DFT results

At the r²SCAN+rVV10 level, HfSiTe (hafnium silicon telluride) (P4/nmm, no. 129) shows a heat of formation of -0.81 eV atom⁻¹.
At the r²SCAN0 level, cubic cesium strontium chloride shows a heat of formation of -2.66 eV atom⁻¹.
According to r2SCAN meta-GGA, MnK$_{3}$Se$_{4}$ (I$\bar{4}$3m, no. 217) has a heat of formation of -0.99 eV atom⁻¹.
At the r2SCAN meta-GGA level, GaAuNa (P$\bar{6}$2m, no. 189) shows a heat of formation of -0.34 eV atom⁻¹.
According to r²SCAN+U, MoBeF$_{6}$ (R$\bar{3}$, no. 148) has a heat of formation of -2.91 eV atom⁻¹.
At the r2SCAN meta-GGA level, Mn$_{4}$Se$_{5}$ (C2/m, no. 12) shows a heat of formation of -0.82 eV atom⁻¹.
According to r²SCAN+rVV10, Ca$_{2}$SCl$_{2}$ (P$\bar{3}$m1, no. 164) has a heat of formation of -2.66 eV atom⁻¹.
At the r2SCAN meta-GGA level, CoCr$_{3}$Ba$_{2}$As$_{4}$ (C2/m, no. 12) shows a heat of formation of -0.61 eV atom⁻¹.
At the r²SCAN+rVV10 level, PdBeF$_{6}$ (P$\bar{1}$, no. 2) shows a heat of formation of -2.16 eV atom⁻¹.
According to GGA-PBE, Hf$_{2}$BaO$_{5}$ (Cmmm, no. 65) has a heat of formation of -3.29 eV atom⁻¹.
At the r²SCAN+rVV10 level, Be$_{2}$RbCN$_{3}$ (Pmma, no. 51) shows a heat of formation of -0.75 eV atom⁻¹.
According to r2SCAN meta-GGA, BaNa$_{2}$P$_{4}$O$_{12}$ (P4/nbm, no. 125) has a heat of formation of -2.56 eV atom⁻¹.
At the GGA-PBE level, MnRbO$_{2}$ (Pnma, no. 62) shows a heat of formation of -1.57 eV atom⁻¹.
According to r2SCAN meta-GGA, BaPbTeO6 (P-6c2) has a heat of formation of -1.65 eV atom⁻¹.
According to GGA-PBE, RuTaSi (Pnma, no. 62) has a heat of formation of -0.66 eV atom⁻¹.
At the r²SCAN+rVV10 level, Al$_{2}$AgLiTe$_{4}$ (I$\bar{4}$, no. 82) shows a heat of formation of -0.61 eV atom⁻¹.
At the r²SCAN+rVV10 level, Pt$_{4}$K$_{3}$Ge$_{2}$ (P$\bar{6}$2m, no. 189) shows a heat of formation of -0.22 eV atom⁻¹.
At the r2SCAN meta-GGA level, Ta4W3BH (Amm2) shows a heat of formation of -0.12 eV atom⁻¹.
At the r2SCAN meta-GGA level, ordered Mg$_{0.25}$Zn$_{0.75}$Te (I$\bar{4}$2m, no. 121) shows a heat of formation of -0.68 eV atom⁻¹.
According to r²SCAN+U, CrYSiO$_{5}$ (C2/c, no. 15) has a heat of formation of -3.17 eV atom⁻¹.
According to r2SCAN meta-GGA, ScAgTe$_{2}$ (P$\bar{4}$2$_{1}$m, no. 113) has a heat of formation of -0.92 eV atom⁻¹.
According to r²SCAN+rVV10, Cd$_{2}$BaP$_{2}$ (P$\bar{3}$m1, no. 164) has a heat of formation of -0.76 eV atom⁻¹.
According to r2SCAN meta-GGA, LuLiO$_{2}$ (Fd$\bar{3}$m, no. 227) has a heat of formation of -3.08 eV atom⁻¹.
At the r2SCAN meta-GGA level, LiCH$_{3}$ (I$\bar{4}$3m, no. 217) shows a heat of formation of -0.22 eV atom⁻¹.
At the r²SCAN+rVV10 level, CuLiCl$_{2}$ (C2/m, no. 12) shows a heat of formation of -1.30 eV atom⁻¹.
According to r²SCAN+U, Na$_{2}$Mn$_{2}$As$_{3}$O$_{11}$ (P1, no. 1) has a heat of formation of -1.75 eV atom⁻¹.
According to r2SCAN meta-GGA, NiLuSi$_{2}$ (Immm, no. 71) has a heat of formation of -0.76 eV atom⁻¹.
According to r2SCAN meta-GGA, Rh$_{2}$LaGe$_{2}$ (I4/mmm, no. 139) has a heat of formation of -0.97 eV atom⁻¹.
According to r2SCAN meta-GGA, TiCrAs (P4/nmm) has a heat of formation of -0.65 eV atom⁻¹.
According to GGA-PBE, Na$_{4}$O$_{3}$ (C2/m, no. 12) has a heat of formation of -1.09 eV atom⁻¹.
At the GGA-PBE level, UTaN3 (Pnma) shows a heat of formation of -1.20 eV atom⁻¹.
According to r²SCAN+rVV10, Gd2SbO4Cl (I4/mmm) has a heat of formation of -2.93 eV atom⁻¹.